Calculated properties

Cd<sub>6</sub>S<sub>5</sub>Te in P3m1, trigonal by PET-OMat-S (machine-learned potential) → Voigt–Reuss–Hill shear modulus 16.40 GPa, isotropic Young's modulus in the Voigt–Reuss–Hill (VRH) scheme 44.24 GPa, elastic modulus C<sub>11</sub> 70.94 GPa, elastic modulus C<sub>12</sub> 39.79 GPa, elastic modulus C<sub>13</sub> 33.80 GPa, elastic modulus C<sub>33</sub> 82.87 GPa